DFT results

Task: estimate the r2SCAN result for a neutral Vac_Sn center (site 3 of 4) in Sr3Cu2Sn7 [P2/m] (pure-element reservoirs, 24-atom supercell) (remark: doubtful).
Answer: E_f 0.70 eV

Q: What does PBEsol+D3(BJ) give for a neutral Ga-on-In antisite (site 1 of 5) in In5Ga2PSb6 [Cm] (42-atom cell, from the pure elements) (remark: doubtful: it includes the strain energy of another functional's geometry)?
A: The E_f is -0.02 eV.

Q: What does mBEEF give for a neutral K interstitial in KHg2AlS4 [I222] (32-atom cell, from the pure elements) (remark: doubtful: it includes the strain energy of another functional's geometry)?
A: The E_f is -0.16 eV.

Task: estimate the r2SCAN result for a neutral Sn_Cu center in CoCuSn2 [P-6m2] (pure-element reservoirs, 32-atom supercell).
Answer: E_f 1.03 eV

Task: estimate the PBEsol result for a neutral H_i center in Ti2Se3 [R-3] (in the titanium-rich limit, using a cell of 30 atoms).
Answer: E_f 0.60 eV

Q: What does r2SCAN+D3(BJ)-ATM give for a neutral Be vacancy in zinc-blende BePo [F-43m] (32-atom cell, Be-rich)?
A: The E_f is 1.31 eV.

Task: estimate the r2SCAN+rVV10 result for a neutral Vac_Se center in Pd3NiSe4 [P42/m] (pure-element reservoirs, 32-atom supercell).
Answer: E_f 3.29 eV

Q: What does HSE06 give for a neutral Ti_Sb center (next to 10 Ti) in Ti10PtSb5 [I422] (pure-element reservoirs, 32-atom supercell) (remark: doubtful: it includes the strain energy of another functional's geometry)?
A: The E_f is 2.36 eV.

Task: estimate the PBEsol result for a neutral Ga_Ti center (11-fold site) in Ti5GaSi2 [I4/mcm] (pure-element reservoirs, 32-atom supercell).
Answer: E_f 1.10 eV

Q: What does SevenNet-l3i5 (machine-learned potential) give for a neutral Mg_Ga center (4-fold site) in ordered Mg0.5Zn0.5Ga2O4 [C2/m] (pure-element reservoirs, 28-atom supercell)?
A: The E_f is 0.05 eV.

Task: estimate the MACE-MPA-0+D3(BJ) (machine-learned potential) result for a neutral Zn vacancy in Cs4CdZnPb2 [C2/m] (32-atom cell, from the pure elements).
Answer: E_f 0.20 eV

Task: estimate the r2SCAN result for a neutral Rh_i center in SrRh6SiAs3 [P-6m2] (pure-element reservoirs, 33-atom supercell) (remark: doubtful).
Answer: E_f 4.30 eV

Task: estimate the LDA result for a neutral S vacancy (site 4 of 6) in Mo2SnS6 [P3m1] (36-atom cell, from the pure elements) (remark: doubtful: it includes the strain energy of another functional's geometry).
Answer: E_f 3.77 eV

Task: estimate the LAK result for a neutral Vac_C center in Si3C [P-3m1] (in the silicon-rich limit, using a cell of 32 atoms) (remark: doubtful: it includes the strain energy of another functional's geometry).
Answer: E_f 1.20 eV

Task: estimate the MACE-MPA-0+D3(BJ) (machine-learned potential) result for a neutral Vac_As center (next to 4 Al) in InAl5As6 [C2] (pure-element reservoirs, 48-atom supercell).
Answer: E_f 3.42 eV

Q: What does HSE06 give for a neutral B_i center in Ti3GaN2 [P63/mmc] (pure-element reservoirs, 48-atom supercell) (remark: doubtful: it includes the strain energy of another functional's geometry)?
A: The E_f is 1.59 eV.